First-principles data

Within rev-vdW-DF2, Fe incorporated on the W sublattice in WMoSe3Te (#156) (1-in-4 replacement) is found to have a substitution energy of 1.33 eV.

In substituting for Ge (site 4 of 4) in Ge2STe (Cm) (1 in 16) was studied in SevenNet-0 (machine-learned potential) (remark: doubtful: it relaxed to a cell whose proportions differ from the given one's by over 8%), where its substitution energy equals -0.48 eV.

Within SevenNet-0+D3(BJ) (machine-learned potential), Pb incorporated on the Bi sublattice in demicheleite-(Br) (BiSBr) (1-in-8 replacement) is found to have a substitution energy of -0.02 eV.

Within vdW-DF2, Cd incorporated on the Al sublattice in RhCuAl4 (#97) (1-in-16 replacement) (remark: doubtful: it includes the strain energy of another functional's geometry) is found to have a substitution energy of 0.77 eV.

H incorporated on the O sublattice (1-fold site) in Zn4SnSiO8 (#216) (1-in-32 replacement) was studied in r2SCAN+rVV10 (remark: doubtful: it includes the strain energy of another functional's geometry), where its substitution energy equals 4.97 eV.

Within PBE, Ti incorporated on the Nb sublattice in NbCo3 (#194) (1-in-6 replacement) (remark: doubtful) is found to have a substitution energy of -0.01 eV.

Cd incorporated on the Ga sublattice in Sc2InGaO6 (#146) (1-in-4 replacement) was studied in LDA (remark: doubtful: it includes the strain energy of another functional's geometry), where its substitution energy equals 4.25 eV.

Within r2SCAN, Br incorporated on the S sublattice in ordered MgS0.5Se0.5 (#12) (-2.4% (11-20) biaxial strain ({110} of the parent cubic lattice), 1 out of 9 replaced) (remark: doubtful: it includes the strain energy of another functional's geometry) is found to have a substitution energy of 2.24 eV.

Within PBE+D3(BJ), As incorporated on the Te sublattice (site 1 of 4) in BiSb3Se2Te4 (#8) (1-in-12 replacement) (remark: doubtful) is found to have a substitution energy of 0.77 eV.

Sb substituting for Pb in ScPb2TaO6 (Amm2) (1 in 6) was studied in PBE, where its substitution energy equals 1.79 eV.

Bi substituting for Zr in ZrPtS4 (P3m1) (1 in 4) was studied in r2SCAN+rVV10 (remark: doubtful: it includes the strain energy of another functional's geometry), where its substitution energy equals 5.64 eV.

Within PET-OMAD-S (machine-learned potential), C incorporated on the N sublattice (next to 2 Nb and 4 Ta) in ordered Ta0.5Nb0.5N (#25) (1-in-16 replacement) is found to have a substitution energy of 1.67 eV.

I incorporated on the Te sublattice in TeS3 (#229) (1-in-8 replacement) was studied in rSCAN (remark: doubtful: it includes the strain energy of another functional's geometry), where its substitution energy equals 0.50 eV.

Sn incorporated on the Ga sublattice (site 2 of 3) in ordered In0.25Ga0.75Sb (#160) (1-in-12 replacement) was studied in revPBE+D3(BJ) (remark: doubtful: it includes the strain energy of another functional's geometry), where its substitution energy equals 0.60 eV.

Ge substituting for Al in AlSb (P3m1) (1 in 18) was studied in PBEsol (remark: doubtful), where its substitution energy equals 0.97 eV.

Within PBEsol, Sn substituting for Hf in HfO2 (P42/nmc) (under +0.75% of biaxial strain in the (001) plane, 1 in 8) (remark: doubtful: it includes the strain energy of another functional's geometry) is found to have a substitution energy of 5.62 eV.